DFT (PBEsol) predicts that NbTaO5 in P21/m (under 16 GPa) has a longest distance from Nb to its first shell of neighbours of 2.146 Å and a change in volume of -6.746 %.

DFT (PBEsol) predicts that Nb5TaAs2P4 in Imm2 (biaxial ε_∥ = -0.5%, (001) plane) has a longest distance from Nb to its first shell of neighbours of 2.596 Å and a strain normal to the (001) plane of 0.484 %.

DFT (PBE) gives Ru2WNbO8 in P2/m (biaxial ε_∥ = -0.8%, (100) plane) a longest distance from Nb to its first shell of neighbours of 2.012 Å and a strain normal to the (100) plane of 1.101 %.

DFT (PBEsol) predicts that ordered Ta1.5Nb0.5O5 in Amm2 (uniaxially strained by +0.5% along [100]) has a longest distance from Nb to its first shell of neighbours of 1.992 Å and a mean transverse strain of -0.043 %.

DFT (PBE) gives VNbO4 in Cmmm (-0.5% biaxial strain in the (100) plane) a longest distance from Nb to its first shell of neighbours of 2.009 Å and a strain normal to the (100) plane of 0.171 %.

DFT (PBEsol) predicts that Nb2CN in Pmmn (uniaxially strained by +2% along [001]) has a longest distance from Nb to its first shell of neighbours of 2.275 Å and a mean transverse strain of -0.539 %.